* tetragonal silver iodide, two-dimensional (2D) nanosheet, 2L: PBE+D4 energy of cleavage 0.32 J m⁻²
* BiSbTe3 in P2/m, two-dimensional (2D) nanosheet, 2L: PET-MAD-S 1.6+D3(BJ) (machine-learned potential) energy of cleavage 0.35 J m⁻²